crystal, symmetry, system, functional, surface energy [J/m2]
BaY2O4, Pnma, "(001) surface, ending in O over O and Ba", DFT-r2SCAN, 0.94
FePt2, Cmcm, "(131) surface, ending in FePt2 over FePt2", DFT-r2SCAN, 1.76
FeSbS, P21/c, "(010) surface, ending in SbS over Fe", DFT-r2SCAN, 1.02
rhombohedral Sr3RuO6 (21-34), R-3, "Sr-terminated, with SrO6, Sr and 2 Ru beneath", DFT-r2SCAN, 0.72
Hf2Pd, I4/mmm, "(103) surface, ending in Hf2Pd over Hf2Pd", DFT-r2SCAN, 1.76
orthorhombic BaSn2S5 (010), Pccn, "terminated by half a layer of BaS, with S beneath", r2SCAN+rVV10, 0.62
DyAsTe, Pnma, "(101) surface, ending in DyTe over Te", DFT-r2SCAN, 0.68
antifluorite Rb2S (331), Fm-3m, "Rb-terminated, with S beneath", r2SCAN+rVV10, 0.30
perovskite-type LuRh3B (110), -, "terminated by half a layer of Rh, with LuRhB beneath", DFT-r2SCAN, 2.30
PtSn4-type IrSn4 (010), -, "terminated by 2 Sn, with Ir beneath", DFT-r2SCAN, 0.65
hexagonal VGe2 (0001), P6222, "VGe2-terminated, with VGe2 beneath", DFT-r2SCAN, 1.42
yavapaiite-type BaSn(PO4)2 (001), -, "terminated by half a layer of Ba, with O beneath", DFT-r2SCAN, 0.82
tetragonal Sc2IrPt (001), P4/mmm, "terminated by half a layer of Pt, with Sc beneath", DFT-r2SCAN, 1.75
cubic LiRhIn2 (100), Fm-3m, "terminated by half a layer of In, with LiRh beneath", DFT-r2SCAN, 1.21
monoclinic Ca2SiF8 (001), C2/m, "Ca-terminated, with 3 F beneath", DFT-r2SCAN, 0.61
triclinic ordered Hf0.75Ti0.25O2 (-112), P-1, "terminated by 2 O, with 3 O beneath", DFT-r2SCAN, 1.12
MnPO4·H2O, C2/c, "(001) surface, ending in half a plane of Mn over O", r2SCAN+U, 0.74
triclinic Cd2P2O7 (011), P-1, "terminated by half a layer of O, with Cd beneath", DFT-r2SCAN, 0.45
orthorhombic RhPS (100), Pca21, "PS-terminated, with Rh beneath", DFT-r2SCAN, 1.38
hexagonal Ca6FeN5 (10-12), P63/mcm, "Ca-terminated, with N, Ca, N, Ca and N beneath", DFT-r2SCAN, 0.85
andalusite-type Al2GeO5 (101), -, "O-terminated, with O and AlGe beneath", DFT-r2SCAN, 1.22
L12 YPd3 (111), -, "YPd3-terminated, with YPd3 beneath", DFT-r2SCAN, 1.49
monoclinic Ca3Ag3Al (100), C2/m, "Ca-terminated, with Ag beneath", DFT-r2SCAN, 0.77
monoclinic Y6P5Se (10-1), C2/m, "Y6P5Se-terminated, with Y6P5Se beneath", DFT-r2SCAN, 0.79